DFT results

We ran r2SCAN+rVV10 on SiH$_{3}$Cl on a suspended single layer of MoS$_{2}$ (coverage 0.72 per nm², intact) (remark: not checked against measurements) and found that its adsorption energy E$_{ads}$ (negative = exothermic) is -0.26 eV.
We ran ωB97M-V//ωB97X-D3(BJ) on the loss of H⁻ from SiH$_{3}$(NC$_{4}$H$_{8}$) on gas-phase electron attachment to leave neutral SiH$_{2}$(NC$_{4}$H$_{8}$) (ligand: pyrrolidino) (remark: not checked against measurements) and found that its thermodynamic threshold (T = 0 K) is 3.03 eV.
We ran B2GP-PLYP-D3(BJ)//ωB97X-D3(BJ) on gaseous RhI2⁻ (triplet, anion of: rhodium diiodide) (remark: the singlet is spin-contaminated, so the true gap is probably about twice this) and found that its relative electronic energy of the singlet (triplet = 0) is 0.45 eV.
When CaSnO$_{3}$ (defect pyrochlore) (stress-free) is calculated with r2SCAN+rVV10 (remark: not checked against measurements; the defect-pyrochlore cell's phonons weren't tested), the energy above the perovskite phase is 1531.6 meV per formula unit.
We ran transition-state theory on PBE0-D3(BJ) on r2SCAN+rVV10 geometries on one Ne atom in a-SiBCN (8 at.% H, Si$_{28}$B$_{24}$N$_{54}$C$_{8}$H$_{10}$ supercell) (remark: not checked against measurements; the glass is a bond-switching model; uncertain by an order of magnitude or more; a real film may be far more permeable; in some cells the top is approximate, as no saddle converged) and found that its log10 P (P in mol m⁻¹ s⁻¹ Pa⁻¹, dilute gas, 25 °C, median of 5 cells) is -22.1, its log10 P (P in mol m⁻¹ s⁻¹ Pa⁻¹, dilute gas, 200 °C, median of 5 cells) is -19.0 and its log10 P (P in mol m⁻¹ s⁻¹ Pa⁻¹, dilute gas, 400 °C, median of 5 cells) is -17.4.
When the reaction GeH2* → GeH* + H* (decomposition of an adsorbed fragment; the group's H moves to a surface Ge atom that is bonded to its site) bridging neighbouring atoms of two dimers in one row (Si and Si) on otherwise clean Si$_{0.5}$Ge$_{0.5}$(001)(2×1) of an unrelaxed epilayer lattice-locked to silicon, −2.0% biaxial strain (2.36 nm² cell) is calculated with r2SCAN+rVV10 (remark: this method missed its lab check on barriers; a state with two lone dangling bonds may have a lower, spin-polarized form; one random arrangement of the alloy), the forward activation energy is 0.87 eV.
When randomly placed Si atoms on Ti sites in TiSi2 (Fddd) (6.2 per 100 lattice sites, or 19% of the Ti sites) is calculated with GGA-PBEsol (remark: many defects may have changed form on relaxing), the density of states at the Fermi level is 0.40 states/(eV atom).
We ran ωB97M-V/SMD//B3LYP-D4 on Si–O bond cleavage in Si(OH)$_{3}$-OB(OH)$_{2}$ (a borosilicate glass cluster model) by OH⁻ in aqueous solution (3 further explicit waters, etchant at 1 mol/L, associative path) (remark: this method missed its lab check) and found that its Gibbs energy change ΔG for forming the prereaction complex from the separated reactants at 25 °C is -26.6 kJ/mol, its Gibbs free energy difference ΔG at 25 °C of transition state 1 (Si-O formation accompanied by H transfer) with respect to the sum of the isolated reactants is 29.9 kJ/mol, its ΔG of the adduct intermediate with respect to the separate reactants at 25 °C is -1.7 kJ/mol, its Gibbs free energy change ΔG on going from the separated reactants to the second TS (Si–O scission) at 25 °C is 14.9 kJ/mol and its Gibbs energy ΔG of the post-reactive complex relative to the reactants at infinite separation (25 °C) is -28.0 kJ/mol.